a-Si0.81Mg0.19O1.339N0.314 by r²SCAN (remark: a learned potential made the glass) => ε_s 5.77
a-Si0.88Sr0.12O1.231N0.433 by r²SCAN (remark: a learned potential made the glass) => ε_s 6.02